Simulation summary

compound  symmetry  system  theory  result  experiment
CdSnP2 chalcopyrite  -  -  PBE  cell length a 5.979 Å; length of lattice vector c 11.72 Å; crystal density 4.646 g/cm3; average nearest-neighbor distance ⟨d_NN⟩ 2.561 Å; average bond length from Cd to its 4 closest atoms 2.594 Å  a = 5.9 Å, density 4.853 g/cm³ (chalcopyrite, X-ray)
WMoS2Se2  Pm, monoclinic  free-standing 2D crystal, 2 layers thick  r2SCAN+D3(BJ)  ionisation energy 5.36 eV  -